DFT results

- titanium antimonide Ti₂Sb (P6₃/mmc): MS1 mean density of states in a window of roughly ±0.2 eV centred on EF 1.181 states/eV per atom